DFT results

α-cristobalite SiO$_{2}$(101) with a single-silanol surface concentration of 4.9 × 10¹⁴ cm⁻², reaction O-WF5* + H2S → O-WF4(SH)* + HF (co-reactant's ligand exchange; following O-H* + WF6 → O-WF5* + HF; the grafted W is bonded to one O of the surface), calculated in a cell of 1.63 square nanometers by transition-state theory on HSE06-D3(BJ)//r²SCAN+rVV10 with a ωB97M-V cluster correction (remark: r2SCAN+rVV10 missed its lab check on barriers; a higher saddle may lie on the way) → log10 of the rate constant (s⁻¹) for reaction from the adsorbed state at 300 °C -1.2, log10 of the rate constant (s⁻¹) for reaction from the adsorbed state at 400 °C 0.3
otherwise clean 2×1-reconstructed Ge(001) under an in-plane strain of −3.0%, reaction PH2* → PH* + H* (decomposition of an adsorbed fragment; the group's H moves to a surface Ge atom that is two bonds from its site, and its P atom bonds to a surface Ge atom that is two bonds from its site) at the two atoms of one dimer (Ge-PH2 and Ge-H), cell cross-section 2.41 nm² parallel to the surface by transition-state theory on rev-vdW-DF2//r²SCAN+rVV10 (remark: r2SCAN+rVV10 missed its lab check on barriers; may be too high, as neighbouring dimers tilt alike at a saddle) → log10 of the rate constant in s⁻¹ at 300 °C 3.7, log10 of the rate constant in s⁻¹ at 400 °C 5.1, log10 of the rate constant in s⁻¹ at 500 °C 6.2
β-Si$_{3}$N$_{4}$(0001) (θ_F = 6.0 nm⁻², θ_NH = 6.0 nm⁻²), ligand transfer F* + Ga(NMe2)3 → NMe2* + GaF(NMe2)2, which hands NMe2 to a top Si atom (originally bonded to 3 N and 1 F), simulation cell with a 1.50 nm² cross-section parallel to the surface by transition-state theory on HSE06-D3(BJ)//r²SCAN+rVV10 (remark: r2SCAN+rVV10 missed its lab check on barriers) → log10 of the rate constant (s⁻¹) from the adsorbed state at 150 °C -3.4, log10 of the rate constant (s⁻¹) from the adsorbed state at 250 °C -0.7, log10 of the rate constant (s⁻¹) from the adsorbed state at 350 °C 1.2
otherwise clean Si(001)-2×1, with its top three layers of Ge, reaction Cl* + H* → HCl(g) (recombinative desorption) at the two atoms of one dimer (Ge-Cl and Ge-H), 2.36 nm² cell by transition-state theory on rev-vdW-DF2//r²SCAN+rVV10 (remark: r2SCAN+rVV10 missed its lab check on barriers; the products lie above the transition state) → log10 of the rate constant in s⁻¹ at 400 °C 3.0, log10 of the rate constant in s⁻¹ at 600 °C 5.4, log10 of the rate constant in s⁻¹ at 800 °C 6.9, log10 of the rate constant in s⁻¹ at 1000 °C 7.9
clean Si(001)-2x1, reaction AsH2C(CH3)3(g) → AsHC(CH3)3* + H* (dissociative adsorption) at neighbouring atoms of two dimers in one row (bare Si and bare Si), cell cross-section 2.36 nm² parallel to the surface by transition-state theory on RPBE//r²SCAN+rVV10 (remark: r2SCAN+rVV10 missed its lab check on barriers; the path was followed in a higher electronic state) → log10 of the rate constant in s⁻¹ from the adsorbed state at 400 °C 12.2